DFT results

## first intermediate in the aqueous cleavage of the Al-O bond of AlF2(H2O)-OAl(OH)2(H2O) (a cluster model of Al2O3) by H2O2 (keeping its O-O bond), 3 further explicit waters, etchant at 1 mol/L, a path on which the metal first binds the new group; at this point: with the bond whole and a new group other than water on the metal
ωB97M-V/SMD//B3LYP-D4 results
Al-O Wiberg bond order (bond to the leaving group): 0.38
intrinsic atomic orbital charge on the central Al: 1.51 e
intrinsic atomic orbital charge on the leaving O: -0.89 e